Within GGA-PBEsol, cadmium tin diarsenide (CdSnAs₂) (space group Amm2, No. 38) is found to have a formation energy from the elements of -0.03 eV atom⁻¹. Experimentally, CdSnAs2 (I-42d) has a formation enthalpy of -60.7 kJ/mol.

Within HSE06+D3(BJ), C22H18N2O2S4 (space group P21/c) (at 2 GPa) (remark: doubtful: the cell isn't fully relaxed; without LO-TO splitting) is found to have a top zone-centre optical mode of 3240 cm-1.

C₄H₁₀ (space group P2₁/c, No. 14) was studied in SCAN0, where its calculated energy band gap equals 9.50 eV.

Within HSE06+D3, C5FeO5 (space group C2/c) (at 1.5 GPa) is found to have a calculated energy band gap of 4.79 eV.

InB3SbAs3 (space group P1) was studied in GGA-PBEsol, where its Hill shear modulus equals 59.15 GPa, its Hill Young's modulus EH equals 146.7 GPa, its Poisson's ratio (Voigt–Reuss–Hill average) equals 0.240, its calculated Vickers hardness (empirical relation) equals 8.932 GPa, its polycrystalline longitudinal sound velocity equals 5.479 km s⁻¹ and its transverse elastic wave velocity in the polycrystal equals 3.205 km s⁻¹.

Within r²SCAN+D3(BJ), Zr₂SnS₂Se₄ (space group P3m1, No. 156) is found to have a me* of 0.48 m_0.

Within MS2, CsCl-type RhIn (space group Pm-3m, No. 221) ((001) biaxial strain, ε = +3%) is found to have an electronic DOS in a window of about ±0.2 eV centered on the Fermi energy of 0.545 states/eV per atom and a mean Fermi speed of 3.988 10⁵ m/s.

Cu₃HgTe₄ (space group P-43m, No. 215) was studied in SevenNet-l3i5 (machine-learned potential), where its Hill shear modulus equals 12.18 GPa, its Hill Young's modulus EH equals 33.78 GPa, its elastic constant C11 equals 61.81 GPa, its elastic constant C12 equals 43.49 GPa, its elastic constant C44 equals 14.74 GPa and its Poisson's ratio (Voigt–Reuss–Hill average) equals 0.387.